FeTaO4 (#35) by r²SCAN+U → NN Ta–O separation 1.91 Å, NN Fe–O separation 1.97 Å
ScZrSn2 (#13) by r2SCAN meta-GGA → NN Sc–Sn separation 2.92 Å, NN Zr–Sn separation 2.93 Å